Simulation summary

r2SCAN run on SnSi2O6 (space group C2/c), (11-1) facet, O termination above Si finished: Δz of surface O (positive away from the slab center) = -0.16 angstrom
r²SCAN+rVV10 run on wurtz-kesterite Ag2CdSnS4, (010) facet, AgCdS2 termination above SnS finished: Δz of surface Cd (positive away from the slab center) = -0.70 angstrom, Δz of surface Ag (positive away from the slab center) = -0.65 angstrom
r2SCAN run on melilite-type Sr2ZnGe2OS6, (110) facet, a half-occupied layer of Zn termination above 2 S finished: Δz of surface Zn (positive away from the slab center) = -1.03 angstrom
r²SCAN+U+rVV10 run on Cs3CoBr5 (space group I4/mcm), (100) facet, Cs termination above 2 Br finished: Δz of surface Cs (positive away from the slab center) = 0.04 angstrom
r2SCAN run on LiDyP4O12 (space group C2/c), (001) facet, O termination above 2 O finished: Δz of surface O (positive away from the slab center) = -0.06 angstrom
r2SCAN run on ordered Sc2Te0.5Se0.5 (space group P21/m), (100) facet, Sc termination above Sc and Se finished: Δz of surface Sc (positive away from the slab center) = -0.10 angstrom
r²SCAN+rVV10 run on Er(OH)2Cl (space group P21/m), (10-1) facet, O termination above H finished: Δz of surface O (positive away from the slab center) = 0.00 angstrom
r2SCAN run on NiV2S4 (space group C2/m), (100) surface, ending in half a plane of Ni over S finished: Δz of surface Ni (positive away from the slab center) = -0.57 angstrom